Calculated properties

As1 B1 (F4̄3m, #216), B-site In at the 90° As-core Shockley partial, Burgers vector 1/6⟨112⟩, line along ⟨110⟩, glide plane (111), core structure: glide set, with the double-period reconstruction, one defect per 13.5 Å of line by r2SCAN → distance from In to its nearest atom (in the bulk, charge 0) 2.41 Å, Löwdin charge of In (in the bulk, charge 0) 0.17 e, relaxation volume (in the bulk, charge 0) 24.1 Å³